Calculated properties

With r²SCAN, we obtain for strontium at the lanthanum position in rhombohedral perovskite lanthanum chromium oxide (substituted fraction x = 1/8) an a-axis lattice constant of 5.514 Å, a lattice constant c of 13.29 Å, a doped-site bond distance d_avg, averaged over the 9 nearest neighbours of 2.700 Å and a volumetric strain based on volume per atom of -0.705 %.
Experimentally, InAs (F-43m) has a Poisson's ratio of 0.3, a longitudinal speed of sound of 4.2 km/s and a transverse speed of sound of 2.35 km/s. Experimentally, InAs (zinc blende, F-43m) has a Debye temperature of 247 K. Calculations on wurtzite InAs (space group P63mc) with r²SCAN yield a stiffness matrix element C44 of 23.00 GPa, a Poisson's ratio (Hill) of 0.289, an aggregate compressional wave velocity V_P of 4.145 km/s, an isotropic aggregate V_S of 2.258 km/s and a Θ_D (elastic) of 245.5 K.
With HSE, we obtain for hexagonal BaBr2 (space group P-62m) a theoretical E_g (direct) of 5.013 eV.
Calculations on a neutral missing nitrogen atom (site 2 of 7) in Sc4In2AlN7 (space group Imm2, No. 44) (28-atom supercell) with r²SCAN yield an average outward displacement of the defect's nearest neighbors of 0.044 Å and a maximum host-atom displacement of 0.109 Å.
Calculations on ScHfZrZn3 (space group I4/mmm, No. 139) with PET-MAD-S 1.6 (machine-learned potential) yield a formation energy per atom of -0.32 eV per atom.
Calculations on the (100) face of WPtCu (space group P4/nmm, No. 129) (6.9 Å slab) with BEEF-vdW yield a work function φ of 4.89 eV.
With r²SCAN+SOC, we obtain for the (010) face of TaRuSi (space group P2_1/m, No. 11) (3.7 Å slab) a work function φ of 4.49 eV.
Calculations on tantalum at the vanadium position (site 2 of 2) in NbV4B6 (space group Cmmm, No. 65) (substituted fraction x = 1/16) with HSE (remark: doubtful: it includes the strain energy of another functional's geometry) yield a substitution energy of 0.35 eV.
With DFT-LDA, we obtain for Sr5Si2As (space group I4/mcm, No. 140) a DOS near E_F (about ±0.4 eV) of 0.359 states/eV per atom.
Calculations on the (10-10) face of Sc4Rh2CuZn (space group R-3m, No. 166) (5.3 Å slab) with WC yield a work function φ of 2.88 eV.
Calculations on thallium at the aluminum position in UNi4Al (space group F-43m, No. 216) (substituted fraction x = 1/4) with GGA-PBEsol yield a DOS near E_F (about ±0.4 eV) of 1.718 states/eV per atom.
With r²SCAN+D3(BJ), we obtain for an atomically thin sheet of ZrTeSe4 (space group P2/m, No. 10) (1 monolayer) a formation energy per atom of -0.69 eV per atom.
Calculations on bromine at the oxygen position in HHgOF (space group P2_12_12_1, No. 19) (substituted fraction x = 1/8) with HSE06+D3(BJ) yield a theoretical largest energy gap near the Fermi level of 2.006 eV and a theoretical E_LUMO − E_HOMO of 0.000 eV.
Calculations on a neutral missing fluorine atom (site 2 of 2) in Rb2PdAgF6 (space group I4/mmm, No. 139) (30-atom supercell, referenced to the pure elements) with WC (remark: doubtful: it includes the strain energy of another functional's geometry) yield an energy of formation of 2.87 eV.
Calculations on the (100) surface of NaSr3Sb2H (space group Immm) (11.8 Å film) with r²SCAN+SOC yield a work function φ of 3.25 eV.
With PBEsol+SOC, we obtain for a neutral Cr vacancy in BiCrF6 (space group R-3) (32-atom cell) a net spin magnetisation per cell of 5.993 μB, a largest single-site spin moment (m_max) of 2.253 μB and a largest absolute orbital contribution to an atom's magnetic moment of 0.088 μB.
With DFT-LDA, we obtain for the (110) face of Y4ScCu5 (space group P4/mmm, No. 123) (4.8 Å slab) a work function φ of 3.37 eV.
Calculations on the (10-10) face of Mg3Y3PtPd2 (space group P-62m, No. 189) (6.3 Å slab) with GGA-PBEsol yield a work function φ of 3.22 eV.
Calculations on the (001) face of PdCu2 (space group I4/mmm, No. 139) (17.8 Å slab) with GGA-PBEsol yield a DOS near E_F (about ±0.2 eV) of 0.318 states/eV per atom.
With r²SCAN, we obtain for the (101) face of Sc2HfP2 (space group P4/mbm, No. 127) (12.7 Å slab) a DOS near E_F (about ±0.2 eV) of 0.771 states/eV per atom.
Calculations on neutral interstitial lithium in IrInO4 (space group P2_1/c, No. 14) (24-atom supercell) with GGA-PBEsol yield a DOS near E_F (about ±0.4 eV) of 0.470 states/eV per atom.
Calculations on the (10-10) surface of FeGa2Al6 (space group P-62m) (18.2 Å film) with WC yield a total magnetic moment per atom of 0.05 Bohr magnetons per atom.
With GGA-PBEsol, we obtain for V5Mo4Rh (space group P4/mmm, No. 123) a mean atomic volume of 13.9 A^3/atom.
Calculations on tin at the antimony position (next to 2 Ga and 2 In) in InGa4P2Sb3 (space group Cm, No. 8) (substituted fraction x = 1/9) with HSE yield a DOS near E_F (about ±0.4 eV) of 0.053 states/eV per atom.